Calculations on the (010) surface of double perovskite Sr<sub>2</sub>YSbO<sub>6</sub> (11.7-Å-thick slab) with HSE06 yield a mean distance to the nearest neighbour of 2.080 Å, a distance between the film's outermost nuclei of 10.76 Å and a shortest distance between two atoms of 1.893 Å. With PBEsol, we obtain for the (110) surface of SmNbO4 (C2/c) (9.7 Å film) a mean distance to the nearest neighbour of 1.956 Å, a distance between the film's outermost nuclei of 8.590 Å and a shortest distance between two atoms of 1.825 Å. With PBEsol, we obtain for a (110) slab of WRh (~8 Å slab cut parallel to {100} of the cubic parent structure, with Ni occupying the outermost Rh sites) a mean distance to the nearest neighbour of 2.552 Å, a height between the outermost atoms of 5.475 Å and a distance from a replaced site to the nearest atom of the rest of the film of 2.536 Å. Calculations on the (010) surface of IrGaAl<sub>4</sub> (I4<sub>1</sub>/amd, #141) (6.3-Å-thick slab) with r2SCAN yield a mean distance to the nearest neighbour of 2.484 Å, a distance between the film's outermost nuclei of 4.672 Å and a shortest distance between two atoms of 2.447 Å. With r2SCAN, we obtain for the (100) surface of D022 NbAl<sub>3</sub> (9.6-Å-thick slab) a mean distance to the nearest neighbour of 2.690 Å, a distance between the film's outermost nuclei of 7.681 Å and a shortest distance between two atoms of 2.657 Å. Calculations on a (100) film of Fr4OCl2 (about 14 Å thick (on the ordered crystal's own axes), with Rb for the outermost Fr) with PBEsol yield a mean distance to the nearest neighbour of 2.982 Å, a height between the outermost atoms of 11.61 Å and a distance from a replaced site to the nearest atom of the rest of the film of 2.912 Å. With r2SCAN, we obtain for the (100) surface of TiNbGe<sub>2</sub>Si<sub>2</sub> (C2, #5) (8.5-Å-thick slab) a mean distance to the nearest neighbour of 2.529 Å, a distance between the film's outermost nuclei of 6.788 Å and a shortest distance between two atoms of 2.371 Å. Calculations on the (100) surface of Ni5Sn (Cmmm) (3.7 Å film) with PBEsol yield a mean distance to the nearest neighbour of 2.399 Å, a distance between the film's outermost nuclei of 2.873 Å and a shortest distance between two atoms of 2.337 Å. Calculations on the (110) surface of Tl<sub>2</sub>S<sub>2</sub>Te (Cmc2<sub>1</sub>, #36) (11.9-Å-thick slab) with r2SCAN yield a mean distance to the nearest neighbour of 2.667 Å, a distance between the film's outermost nuclei of 12.19 Å and a shortest distance between two atoms of 2.391 Å. With r2SCAN, we obtain for the (10-10) surface of Ti<sub>3</sub>Rh<sub>4</sub>Au (R-3m, #166) (3.8-Å-thick slab) a mean distance to the nearest neighbour of 2.426 Å, a distance between the film's outermost nuclei of 2.897 Å and a shortest distance between two atoms of 2.119 Å. Calculations on a (101) slab of Ag<sub>6</sub>Al (~9 Å slab cut parallel to {771} of the cubic parent structure, with Au occupying the outermost Ag sites) with PBEsol yield a mean distance to the nearest neighbour of 2.703 Å, a height between the outermost atoms of 7.863 Å and a distance from a replaced site to the nearest atom of the rest of the film of 2.517 Å. Calculations on the (110) surface of Ag<sub>4</sub>Zn (C2/m, #12) (10.2-Å-thick slab) with r2SCAN yield a mean distance to the nearest neighbour of 2.769 Å, a distance between the film's outermost nuclei of 9.283 Å and a shortest distance between two atoms of 2.720 Å.